ligand redistribution BCl3(g) + SiH4(g) → BHCl2(g) + SiH3Cl(g)
functional: transition-state theory with Eckart tunneling on ωB97M-V//ωB97X-D3(BJ)
remark: not checked against measurements
log10 of the reaction probability per collision (100 °C, high-pressure limit): -17.6
log10 of the reaction probability per collision (200 °C, high-pressure limit): -14.7
log10 of the reaction probability per collision (300 °C, high-pressure limit): -12.7
log10 of the reaction probability per collision (400 °C, high-pressure limit): -11.4